DFT results

Within DFT-r2SCAN, ScIr4Ge2 (space group P42/mnm) is found to have an average Bader volume per Sc atom of 11.7 Å^3, an average Bader volume per Ir atom of 18.5 Å^3 and an average Bader volume per Ge atom of 13.2 Å^3.